First-principles data

Within r2SCAN, C4Fe8ScSi4Tb3 in C2/c, no. 15 is found to have a density of 6.96 g/cm³ and a states at Fermi level of 0.333 per eV per atom.

Within r2SCAN, In2NbO3 in P2, no. 3 is found to have a density of 6.24 g/cm³, an energy above competing phases of 35 meV/atom, a cohesive energy of 5.22 eV/atom and a states at Fermi level of 0.16 per eV per atom.

DyNiSb2 in P4/nmm, no. 129 was studied in r2SCAN, where its density equals 8.73 g/cm³, its energy above competing phases equals 66 meV/atom and its states at Fermi level equals 0.55 per eV per atom.

Fe2MoO6 in P-421m was studied in r2SCAN+U, where its density equals 5.11 g/cm³.

Within r2SCAN+rVV10, As3InPd3 in P1, no. 1 is found to have a density of 8.61 g/cm³, an energy above competing phases of 129 meV/atom, a cohesive energy of 3.91 eV/atom and a states at Fermi level of 0.29 per eV per atom.

AgTa2Te6Y in P3, no. 143 was studied in r2SCAN+rVV10, where its density equals 7.63 g/cm³, its energy above competing phases equals 59 meV/atom, its cohesive energy equals 4.55 eV/atom and its states at Fermi level equals 0.40 per eV per atom.

BCr8 in P-4m2, no. 115 was studied in r2SCAN, where its density equals 6.64 g/cm³, its energy above competing phases equals 8 meV/atom, its cohesive energy equals 3.87 eV/atom and its states at Fermi level equals 0.21 per eV per atom.

Cr2Ga3Si in Cmmm was studied in r2SCAN, where its density equals 5.84 g/cm³, its energy above competing phases equals 121 meV/atom, its cohesive energy equals 3.39 eV/atom and its states at Fermi level equals 0.08 per eV per atom.

Within r2SCAN, B8Mo3Ti in P2_1/m, no. 11 is found to have a density of 6.60 g/cm³, an energy above competing phases of 29 meV/atom, a cohesive energy of 6.51 eV/atom and a states at Fermi level of 0.32 per eV per atom.

Within r2SCAN+D4, 1T-VSe2 in P-3m1 is found to have a density of 5.57 g/cm³, an energy above competing phases of 13 meV/atom and a states at Fermi level of 0.44 per eV per atom.

N6Ta3Y in P2_1/c, no. 14 was studied in r2SCAN, where its density equals 9.67 g/cm³, its energy above competing phases equals 11 meV/atom and its cohesive energy equals 7.10 eV/atom.

Within r2SCAN, Li3O in P-3m1, no. 164 is found to have a density of 1.35 g/cm³, an energy above competing phases of 20 meV/atom, a cohesive energy of 3.36 eV/atom and a states at Fermi level of 0.11 per eV per atom.

Within r2SCAN, Ba2MoSnAs4 in Cm is found to have a density of 5.38 g/cm³ and a cohesive energy of 3.71 eV/atom.

BaGe2O4 in P2_12_12_1, no. 19 was studied in r2SCAN, where its density equals 4.71 g/cm³, its energy above competing phases equals 58 meV/atom and its cohesive energy equals 5.15 eV/atom.

Within r2SCAN, Cu3O5Si in Pc, no. 7 is found to have a density of 4.69 g/cm³, an energy above competing phases of 33 meV/atom and a cohesive energy of 4.88 eV/atom.

Li5Mn7O16 in Pnnm, no. 58 was studied in r2SCAN+U, where its density equals 4.12 g/cm³ and its energy above competing phases equals -8 meV/atom.

Cs2Cu2TiTe4 in C222 was studied in r2SCAN, where its density equals 5.32 g/cm³, its energy above competing phases equals -48 meV/atom and its cohesive energy equals 3.42 eV/atom.

CaCdTe2 in P-42_1m, no. 113 was studied in r2SCAN, where its density equals 5.23 g/cm³, its energy above competing phases equals 102 meV/atom and its cohesive energy equals 3.07 eV/atom.

Within r2SCAN+U+rVV10, SnMoO4 in P213 (no spin) is found to have a density of 4.95 g/cm³.

Within r2SCAN, Cu3Zn3In in Pmmm is found to have a density of 8.22 g/cm³, an energy above competing phases of 26 meV/atom, a cohesive energy of 2.72 eV/atom and a states at Fermi level of 0.25 per eV per atom.

Within r2SCAN, Ta2Mn3Al in R-3m is found to have a density of 10.65 g/cm³, an energy above competing phases of 7 meV/atom, a cohesive energy of 5.05 eV/atom and a states at Fermi level of 0.51 per eV per atom.

Within r2SCAN+U+rVV10, NiCoSnO5 in Cc is found to have a density of 6.63 g/cm³ and an energy above competing phases of 91 meV/atom.

Within r2SCAN, NbO5Sc2 in C2/m, no. 12 is found to have a density of 4.30 g/cm³ and a cohesive energy of 6.95 eV/atom.

Within r2SCAN, Si2W5 in P4/mbm, no. 127 is found to have a density of 15.63 g/cm³, an energy above competing phases of 135 meV/atom, a cohesive energy of 7.03 eV/atom and a states at Fermi level of 0.62 per eV per atom.